HSE06 gives a platinum dopant on a tantalum site in orthorhombic lanthanum orthotantalate (1 in 4) a calculated widest gap near the Fermi level of 1.991 eV, a calculated gap between filled and empty levels of 1.573 eV, a net spin moment of the cell of 1 μB and a largest spin moment on one atom of 0.508 μB.